Within DFT (r2SCAN), O diffusion along the Σ11 (113)[1-10] symmetric tilt grain boundary in fcc Au (remark: this method missed its lab check) is found to have an energy barrier for interstitial oxygen migration parallel to [1-10] of 0.50 eV and an energy barrier for interstitial oxygen migration parallel to [33-2] of 0.62 eV.